DFT results

Within r2SCAN, LiNb2Ru3 (space group P-3m1) is found to have a volume of 14.7 Å³/atom. Within PBEsol, harmonic, rock-salt ScSb (space group Fm-3m) is found to have a lowest optical phonon at Γ (negative if imaginary) by PBEsol of 222 cm⁻¹, a highest phonon at Γ without the LO shift by PBEsol of 222 cm⁻¹, a lowest phonon among the waves that double the cell (negative if imaginary) by PBEsol of 67 cm⁻¹, a most imaginary phonon (negative, or 0 if there is none) by PBEsol of 0 cm⁻¹, a top of the phonon spectrum by PBEsol of 240 cm⁻¹ and a mean phonon frequency by PBEsol of 153 cm⁻¹. Ag2CdSiTeS3 (space group Cm) was studied in DD-RSH-CAM with spin-orbit coupling, where its calculated band gap equals 1.83 eV. Within r2SCAN+rVV10, the (302) surface of Hf2ZrN4 (space group Pnma) is found to have a work function of 4.22 eV. YAl3N4 (space group Cm) was studied in r2SCAN with the gap of HSE06, with independent particles, where its film's extinction coefficient k at 365 nm equals 0.00 and its film's refractive index n at 365 nm equals 2.36. Within r2SCAN, Th3PN3 (space group R-3) is found to have a volume of 21.2 Å³/atom. Within Meep, on r2SCAN, ScTaPt6 (space group P4/mmm) is found to have a wire-grid extinction ratio at 193 nm of 16.5 dB and a wire-grid transmittance at 193 nm of 29 %. HoGeSi (space group Cmcm) was studied in r2SCAN, where its shear modulus equals 54 GPa and its Young's modulus equals 133 GPa. Within r2SCAN, Lu3Co2Ge7 (space group Cmmm) is found to have a density of 9.14 g/cm³, an energy above competing phases of 49 meV/atom, a cohesive energy of 4.62 eV/atom and a states at Fermi level of 0.46 per eV per atom. Within r2SCAN, In3Se4 (space group R-3m) is found to have a phonon-limited resistivity at 300 K of 98.6 μΩ cm. Pd4Ge (space group P-1) was studied in Meep, on r2SCAN, where its wire-grid extinction ratio at 365 nm equals 22.5 dB and its wire-grid transmittance at 365 nm equals 65 %. Ge2S3 (space group Pnma) was studied in r2SCAN+rVV10, where its net moment equals 0.00 μB/atom. AgCuMgSiTe4 (space group I-4) was studied in strained cells' levels (r2SCAN, without spin-orbit coupling), where its holes' deformation potential equals 1.5 eV. BiTa2O6F (space group Imma) was studied in HSE06, where its calculated band gap equals 3.78 eV. a Li10BaMg2(101) slab (space group Fmmm) was studied in r2SCAN, where its work function equals 2.78 eV. beta-CuB4O7 was studied in Boltzmann equation in r2SCAN+U (remark: without scattering by spins), where its ratio of the best direction's lattice thermal conductivity to the worst's at 300 K by the Boltzmann equation in r2SCAN+U equals 1.49, its lattice thermal conductivity in its worst direction at 300 K by the Boltzmann equation in r2SCAN+U equals 22.80 W/(m K) and its mean lattice thermal conductivity in r2SCAN+U at 300 K equals 28.1 W/(m K).